DFT results

Calculations on Ga₂LiMg (P4/mmm, #123) with LDA yield a magnetization M of 0.00 μ_B/atom.
With r2SCAN+rVV10, we obtain for Cu₂HfMnS₄ (Pm, #6) a magnetization M of 0.00 μ_B/atom.